compound  theory  remark  substitution energy (O taken from gaseous H2O minus H2, Si returned to solid Si) [eV]  segregation energy (from the like site 4.4 Å deep, negative if this site is favored) [eV]
O_Si in MoSi2(112) (tetragonal phase, Si termination, depth 2.5 Å)  BEEF-vdW on rescaled rev-vdW-DF2 geometries  the same calculation in rev-vdW-DF2 missed its lab check on pure metals; metastable, as a structure with a displaced host atom lies over 1 eV lower  3.26  -0.40